Simulation summary

Q: What does DFT-r2SCAN give for BaTiP2 [P4/nmm, no. 129]?
A: The heat of formation is -1.26 eV atom⁻¹.

Task: estimate the DFT-r2SCAN result for Ba2Sc2Te5 [Cmc21, no. 36].
Answer: heat of formation -1.69 eV atom⁻¹